formula, case, functional, remark, result
pristine copper (111) substrate, "surface Cu atom (bonded to 9 Cu, and to W of the adsorbate; level with the adsorbate-free surface's top heavy atom) beside reacted W(CO)6 (split into C5O5W (on Cu) and CO (on Cu)), coverage 1.14 per nm²", RPBE ΔSCF on r²SCAN+rVV10 geometries, "its lab check passed, but had no case like this; other products may be lower", "core-level Cu 2p3/2 binding energy (from the Fermi level, calibrated to one measured line) 932.68 eV; core-level Cu 2p3/2 binding-energy shift (relative to the substrate's own line) -0.13 eV"
gas-phase dissociative ionization e⁻ + Ir(C5Me5)(C2H4)2 → Ir(C2H4)2⁺ + C5Me5 + 2 e⁻, -, r²SCAN-D4//ωB97X-D3(BJ), not checked against measurements; a ground state's spin is unsure, thermochemical threshold energy at 0 K 11.08 eV